Calculated properties

With r2SCAN+U, we obtain for PuAmO₃ (Pnma) a Pu-projected spin moment magnitude from a calculation with spin-orbit coupling of 3.83 μB, an Am-projected spin moment magnitude from a calculation with spin-orbit coupling of 5.60 μB and a total spin moment M_spin with spin–orbit coupling (SOC) of 10.70 μB per formula unit.